{"formula": "balanced reaction MoO2Br2(g) + 3 CH3OH(g) ⟶ Mo(s) + 2 H2O(g) + 2 HBr(g) + 3 HCHO(g)", "xc": "optB88-vdW//rev-vdW-DF2", "remark": "this method missed its lab check, putting depositions too far uphill", "reaction energy (electronic) [eV]": 4.31, "ΔG at 200 °C with each gas at 1 bar [eV]": 1.93, "ΔG at 300 °C with each gas at 1 bar [eV]": 1.53, "ΔG at 400 °C with each gas at 1 bar [eV]": 1.13}